Calculated properties

La6Bi3SbTe2 (space group C2/m), neutral La vacancy (next to 3 Bi and 3 Te), 36 atoms per supercell; DFT (LDA); DOS near E_F (about ±0.4 eV) 0.261 states/eV per atom
SiSn (space group P4322), (110) surface, 8.5 Å film, hydrogen-capped; DFT-HSE06; computed bandgap 1.51 eV
Ti3AuH3 (space group Pm-3n), neutral antisite Ti on the Au sublattice, 28 atoms per supercell; DFT-PBEsol; DOS near E_F (about ±0.4 eV) 0.537 states/eV per atom
(110) RuCo4Ni3 surface (space group Pmm2), 6.1-Å-thick slab; DFT-r2SCAN; total magnetic moment per atom 1.45 μB per atom
Mg2La3Pt2AuIn (space group Amm2); MACE-MPA-0 (machine-learned potential); mean atomic volume 24.3 Å³/atom
La4PtSeS2 (space group P2/m), N substituting for S (site 1 of 2), 1 in 8; DFT-r2SCAN; DOS near E_F (about ±0.4 eV) 0.641 states/eV per atom
MoSi7C8 (space group I-4m2), Ga substituting for Si (site 2 of 2), 1 in 14; r2SCAN+D3(BJ)-ATM; DOS near E_F (about ±0.4 eV) 0.085 states/eV per atom; spin polarization near the Fermi level 95.91 %; net spin magnetisation per cell 3 μB; largest on-site spin moment 0.888 μB
BaScAuTe3 (space group Cmcm), Se at the Te position (3-fold site), sublattice concentration 1/18; MACE-MPA-0 (machine-learned potential); substitution energy E_sub -0.44 eV